Computed values

Q: What does G0W0@ωB97X-D3(BJ)//ωB97X-D3(BJ) give for gaseous MnCp(CO)2(PF3) (name: dicarbonyl(cyclopentadienyl)(trifluorophosphine)manganese) (remark: not checked against measurements)?
A: The IE of occupied level 1, numbered from the top with degenerate levels merged is 8.1 eV, the IE of occupied level 2, numbered from the top with degenerate levels merged is 8.5 eV, the IE of occupied level 3, numbered from the top with degenerate levels merged is 10.0 eV, the IE of occupied level 4, numbered from the top with degenerate levels merged is 12.3 eV, the IE of occupied level 5, numbered from the top with degenerate levels merged is 13.7 eV and the IE of occupied level 6, numbered from the top with degenerate levels merged is 14.1 eV.